Computed values

Br1 H1 Hf1 Te1 (R3m, No. 160) / r2SCAN+rVV10 / layer strain upon isolation from the bulk: 0.0 % / interlayer spacing in the crystal: 7.22 Å / shortest interlayer contact: 4.00 Å